Computed values

When a slab of AlN(0001) passivated with NH2 on ¾ of its uppermost Al atoms and NH3 on the remaining ¼, at an added HCl coverage of 1.0 per nm² (lateral cell area of 1.00 nm²) is calculated with r2SCAN+rVV10 (remark: a rebuilt layer, which a real surface needn't reach; the polar slab has an unscreened field), the mean Bader charge before the modification (surface N bonded to 1 H of the added atoms) is -2.49 e, the mean Bader charge after the modification (surface N bonded to 1 H of the added atoms) is -2.07 e, the mean length of the intact back bonds to Al before the modification (surface N bonded to 1 H of the added atoms) is 1.887 Å and the mean length of the intact back bonds to Al after the modification (surface N bonded to 1 H of the added atoms) is 1.890 Å.
We ran r2SCAN+rVV10 on the initially clean α-Al2O3(1-102) surface after adsorption of 0.8 HBr molecules per nm² (lateral cell area of 1.22 nm²) and found that its mean Bader charge before the modification (surface Al bonded to 1 Br of the added atoms) is 2.58 e, its mean Bader charge after the modification (surface Al bonded to 1 Br of the added atoms) is 2.57 e, its mean length of the intact back bonds to O before the modification (surface Al bonded to 1 Br of the added atoms) is 1.869 Å and its mean length of the intact back bonds to O after the modification (surface Al bonded to 1 Br of the added atoms) is 1.978 Å.
When the clean SrO-terminated tetragonal SrTiO3(001) surface after substitution of 2.5 O nm⁻² by 2 F each (lateral cell area of 1.21 nm²) is calculated with r2SCAN+rVV10, the mean Bader charge before the modification (surface Sr bonded to 2 F of the added atoms) is 1.61 e, the mean Bader charge after the modification (surface Sr bonded to 2 F of the added atoms) is 1.66 e, the mean length of the intact back bonds to O before the modification (surface Sr bonded to 2 F of the added atoms) is 2.664 Å and the mean length of the intact back bonds to O after the modification (surface Sr bonded to 2 F of the added atoms) is 2.785 Å.
When H-covered Au(100) at a coverage of 5.9 H atoms/nm², starting from the clean surface (lateral cell area of 1.34 nm²) is calculated with r2SCAN+rVV10, the mean Bader charge before the modification (surface Au bonded to 1 H of the added atoms) is -0.05 e, the mean Bader charge after the modification (surface Au bonded to 1 H of the added atoms) is 0.02 e, the mean length of the intact back bonds to Au before the modification (surface Au bonded to 1 H of the added atoms) is 2.891 Å and the mean length of the intact back bonds to Au after the modification (surface Au bonded to 1 H of the added atoms) is 2.913 Å.